Simulation summary

When the (100) surface of Ga6PAs5 in C2 (11.9 Å film) is calculated with DFT (PBEsol), the surface energy is 0.7 J/m2.
We ran DFT (PBEsol) on the (100) surface of PtSiS in Pca21 (5.8 Å film) and found that its surface energy is 0.7 J/m2.